ordered In₀.₅Ga₀.₅S₀.₅Se₀.₅ (P6₃mc, hexagonal), +0.75% shear strain between [1-100] and [0001] by MACE-MPA-0+D3(BJ) (machine-learned potential) (remark: without LO-TO splitting) -> highest Γ-point phonon frequency 286 1/cm
Bi₂SO₆ (C2/c, monoclinic) by MACE-MPA-0+D3(BJ) (machine-learned potential) (remark: without LO-TO splitting) -> highest Γ-point phonon frequency 1063 1/cm
LiNbO3-type ZnSnO₃, +2.25% uniaxial strain along [0001] by r2SCAN (remark: without LO-TO splitting) -> highest Γ-point phonon frequency 691 1/cm
ordered Sn₀.₂Ge₀.₈S₀.₂Se₀.₈ (R3m, rhombohedral) by r2SCAN (remark: without LO-TO splitting) -> highest Γ-point phonon frequency 257 1/cm
Al2PSb (R3m), +2.25% uniaxial strain along [0001] by optB88-vdW (remark: without LO-TO splitting) -> highest Γ-point phonon frequency 409 1/cm
LaHfSbO6 (P312) by PET-MAD-S 1.6 (machine-learned potential) (remark: without LO-TO splitting) -> highest Γ-point phonon frequency 660 1/cm
Mg₃Cd₂HgSe₆ (P3m1, trigonal) by PET-MAD-S 1.6 (machine-learned potential) (remark: without LO-TO splitting) -> highest Γ-point phonon frequency 319 1/cm
BaSr₂MgSi₂O₈ (P-3m1, trigonal) by HSE06 (remark: without LO-TO splitting) -> highest Γ-point phonon frequency 1021 1/cm
InCu₃O₂ (R-3m, rhombohedral) by r2SCAN (remark: without LO-TO splitting) -> highest Γ-point phonon frequency 620 1/cm
Zr3In (P63/mmc) by HSE06 (remark: without LO-TO splitting) -> highest Γ-point phonon frequency 208 1/cm
ordered CoAlSn₀.₅Si₀.₅ (Imma, orthorhombic) by PBEsol (remark: without LO-TO splitting) -> highest Γ-point phonon frequency 403 1/cm
Ta₂Si (I4/mcm, tetragonal), +1.2% biaxial strain in the (110) plane by PET-OMAD-S (machine-learned potential) (remark: without LO-TO splitting) -> highest Γ-point phonon frequency 388 1/cm
In2TiF6 (C2/m), +3% shear strain between [001] and [010] by r2SCAN (remark: doubtful: it relaxed to a cell whose proportions differ from the given one's by over 8%; without LO-TO splitting) -> highest Γ-point phonon frequency 595 1/cm
ordered In₀.₅Ga₀.₅S₀.₂₅Te₀.₇₅ (P3m1, trigonal) by LDA (remark: without LO-TO splitting) -> highest Γ-point phonon frequency 293 1/cm
SrO₃ (Aea2, orthorhombic) by PBEsol (remark: without LO-TO splitting) -> highest Γ-point phonon frequency 916 1/cm
NaAl2S3I (Cm) by r2SCAN (remark: without LO-TO splitting) -> highest Γ-point phonon frequency 484 1/cm
ordered Sr₀.₅Ca₀.₅HfN₂ (P4mm, tetragonal), -0.8% biaxial strain in the (001) plane by r2SCAN (remark: without LO-TO splitting) -> highest Γ-point phonon frequency 749 1/cm
Ca₃AlO (Pm-3m, cubic), -0.5% uniaxial strain along [110] by HSE03 (remark: doubtful: the k-mesh, or the interpolation on it, may be too coarse; without LO-TO splitting) -> highest Γ-point phonon frequency 284 1/cm
ordered GaP₀.₂₅As₀.₂₅Sb₀.₅ (Pmm2, orthorhombic), -0.75% uniaxial strain along [010] by r2SCAN (remark: without LO-TO splitting) -> highest Γ-point phonon frequency 331 1/cm
LaGe₂ (I4₁/amd, tetragonal), on the lattice of LaSi2 by HSE06 (remark: without LO-TO splitting) -> highest Γ-point phonon frequency 305 1/cm
CsRb2InBr3Cl (Pm), +0.8% biaxial strain in the (001) plane by r2SCAN (remark: without LO-TO splitting) -> highest Γ-point phonon frequency 135 1/cm
Mg₆Ga₂N (Fm-3m, cubic) by r2SCAN (remark: without LO-TO splitting) -> highest Γ-point phonon frequency 499 1/cm
ordered Al₁.₅Ga₀.₅CO (Fmm2, orthorhombic), +1.6% uniaxial strain along [010], other dimensions held by r2SCAN (remark: without LO-TO splitting) -> highest Γ-point phonon frequency 820 1/cm
CaMn₂O₈ (P-3m1, trigonal) by LDA+U (remark: without LO-TO splitting) -> highest Γ-point phonon frequency 1019 1/cm
LaCuRhGe₂ (I-4m2, tetragonal) by PET-OMat-S (machine-learned potential) (remark: without LO-TO splitting) -> highest Γ-point phonon frequency 217 1/cm
SrLaAu₂Sb₂ (P-3m1, trigonal) by PBEsol (remark: without LO-TO splitting) -> highest Γ-point phonon frequency 163 1/cm
MgCd3Zn2Se6 (P3m1), +0.8% biaxial strain in the (11-20) plane by PBEsol (remark: without LO-TO splitting) -> highest Γ-point phonon frequency 302 1/cm
RbSnAlF₆ (P1, triclinic) by PBEsol (remark: without LO-TO splitting) -> highest Γ-point phonon frequency 603 1/cm
alpha-Ti, -1.2% biaxial strain in the (10-10) plane by PBEsol (remark: without LO-TO splitting) -> highest Γ-point phonon frequency 210 1/cm
BeCdZn₂Se₄ (Pmm2, orthorhombic) by PET-OMat-S (machine-learned potential) (remark: without LO-TO splitting) -> highest Γ-point phonon frequency 480 1/cm
Sn2TiSe6 (R-3) by r2SCAN+D3(BJ) (remark: without LO-TO splitting) -> highest Γ-point phonon frequency 261 1/cm
AlGeO3 (P-31m) by PET-MAD-S 1.6 (machine-learned potential) (remark: without LO-TO splitting) -> highest Γ-point phonon frequency 791 1/cm